First-principles data

Q: What does LAK on r²SCAN geometries give for an O atom (bonded to 2 In and 1 Ga; 3.59 Å from the defect) at an O vacancy (charge +2; the missing O was bonded to 1 In and 2 Ga; nearest metals Ga at 1.9 Å, Ga at 2.1 Å, In at 2.4 Å, In at 3.4 Å and In at 3.6 Å) in In-Ga-O in the amorphous phase (In:Ga at. ratio 1:1) (remark: such values missed their lab check; a learned potential made the glass)?
A: The ¹⁷O quadrupole coupling C_Q (eQV_zz/h) is 4.75 MHz.

Task: estimate the transition-state theory with Eckart tunneling on PBE0-D3(BJ)//ωB97X-D3(BJ) result for the gas-phase ligand exchange Ga(CH3)3 + Si(CH3)3(N(CH3)2) → Ga(N(CH3)2)(CH3)2 + Si(CH3)4 (remark: not checked against measurements).
Answer: log10(k_∞/cm³ molecule⁻¹ s⁻¹) at 100 °C -33.4, log10(k_∞/cm³ molecule⁻¹ s⁻¹) at 200 °C -30.0, log10(k_∞/cm³ molecule⁻¹ s⁻¹) at 300 °C -27.7 and log10(k_∞/cm³ molecule⁻¹ s⁻¹) at 400 °C -26.1

Q: What does PBEsol ΔSCF on r²SCAN+rVV10 geometries give for a C atom (in C6H19HfN4; bonded to 3 H and N; one of 2 alike) of the adsorbed product of the step O-Hf(NEtMe)3* + N2H4 → O-Hf(NEtMe)2(NHNH2)* + HNEtMe (earlier: Hf(NEtMe)4 binds at O-H and loses NEtMe as HNEtMe) on α-cristobalite SiO2(101) slab with single (Q3) silanols at a coverage of 4.9 nm⁻² (θ = 0.61 nm⁻²) (remark: not checked against measurements; the product may have lower forms)?
A: The core-level shift of C 1s, referenced to C bonded to 3 H and N in isolated Hf(NEtMe)4, mean of 4 such atoms is 0.09 eV.

Q: What does r2SCAN give for an H atom (of a hydroxyl; nearest O at 0.971 and 2.17 Å; its O has Zn at 2.01 Å (which has 4 O), In at 2.21 Å (5 O), Zn at 2.23 Å (4 O)) at interstitial H (charge +1; as a hydroxyl; nearest metals Zn at 2.4 Å, In at 2.5 Å, Zn at 2.6 Å, Ga at 2.8 Å and Zn at 3.5 Å) in amorphous mixed oxide of indium, gallium and zinc in the atomic proportions 1:3:2 (remark: such values missed their lab check, which had only other elements; a learned potential made the glass)?
A: The ²H QCC (C_Q) is 0.283 MHz and the η_Q is 0.00.

Q: What does HSE06 give for barium substituting for lanthanum (BaLa) in A-lanthanum(III) oxide (remark: not checked against measurements)?
A: The minimum stable charge state is -1 e.

Q: What does r2SCAN give for silver substituting for aluminum (AgAl) in α-aluminium oxide (μ_tot(q = -1) = 1 μB, μ_tot(q = -2) = 0 μB) (remark: such values missed their lab check)?
A: The emission linewidth at 0 K for electron capture by the -1 charge state is 0.61 eV and the 0 K emission peak width (FWHM) for capture of a VBM hole by the -2 charge state is 0.57 eV.

Q: What does TASK give for O interstitial near the amorphous Al2O3/amorphous InGaZn4O7 interface (0.7 Å into the amorphous Al2O3 from interface 1, bonded to 1 Al + 3 Zn at charge +1, bonded to 1 Al + 1 Ga + 1 Zn at charge -2) (remark: one site in one model; the defect moves or rebonds away from this site; not converged with the cell's size; its depth differs with its charge; the same calculation in HSE06 missed its lab check)?
A: The effective correlation energy U_eff at charge state 0 is -0.25 eV.

Task: estimate the LC-ωPBE-D3(BJ)/SMD//B3LYP-D4 result for the aqueous oxidation of the Si-Si bond of Si(SiH3)(OH)2-SiH3 (a cluster model of silicon) by H2SO5 (3 further explicit waters, etchant at 1 mol/L, its parts already together, one-step oxidation) (remark: this method missed its lab check; the change with temperature is unreliable).
Answer: log₁₀(k_TST/s⁻¹) per bond (80 °C, [preassociated etchant] = 1 M) -3.9 and log₁₀(k_TST/s⁻¹) per bond (130 °C, [preassociated etchant] = 1 M) -3.0

Task: estimate the rev-vdW-DF2 result for CO(ads) on HfSi(210) (Si-term., b < c < a) (remark: this method missed its lab check).
Answer: adsorption energy E_ads (negative = bound) -1.43 eV and formation energy taking CH4(g), H2O(g) and H2(g) as reference states 1.32 eV

Task: estimate the PBEsol on HSE06 geometries result for the lithium–magnesium complex (LiZn–MgZn) in monoclinic InGaZnO4 (IGZO) (P2/m, no. 10) (Ga and Zn ordered in rows, charge +1, spin 1, about Cs symmetry, nucleus: Mg with 5 O at 1.97 to 2.17 Å, part of the defect, 4.11 Å from the atom with the most spin) (remark: the isotropic part lacks core polarization).
Answer: ²⁵Mg isotropic hyperfine coupling constant 0.12 MHz and anisotropic ²⁵Mg hyperfine coupling constant b (A∥ = a + 2b) -0.05 MHz

Q: What does r²SCAN+rVV10 give for GaN in the flat-layer P6_3/mmc-type hexagonal structure (planarity imposed), with Mg on 16.7% and Si on 16.7% of cation sites (Ga32Mg8Si8N48 SQS supercell, one configuration, coherent with wurtzite (0001) at +2% biaxial strain)?
A: The average volume per cation is 21.33 Å^3, the axial ratio c/a is 1.464 and the mean in-plane stress (tensile positive) is -9.3 GPa.

Task: estimate the HSE06 result for vanadium substituting for cerium in ceria (cerium(IV) oxide) (Fm-3m, no. 225) (remark: less sure for a partly filled d or f shell; r2SCAN misplaces the host's 4f levels; the host's gap may be too narrow; this method missed its lab check).
Answer: (+1/+2) thermodynamic transition level above the valence band edge 0.61 eV, (+1/+2) thermodynamic transition level below the conduction band edge 3.02 eV, (-1/+1) thermodynamic transition level above the valence band edge 2.96 eV and (-1/+1) thermodynamic transition level below the conduction band edge 0.67 eV